Compound	Space group	System	Theory	Remark	⁷⁵As isotropic hyperfine coupling constant a_iso [MHz]	Axial hyperfine interaction parameter b for ⁷⁵As (where A∥ = a + 2b) [MHz]
zinc-blende GaAs	F-43m	Ga on As's site next to Si on As's site, charge +1, spin 1, about Cs symmetry, nucleus: As with 4 Ga at 2.42 to 2.47 Å, 4.03 Å from the atom with the most spin, mean of 2 alike	DD-PBE0 on HSE06 geometries	the ground state is unsure; the isotropic part lacks core polarization	6.91	10.6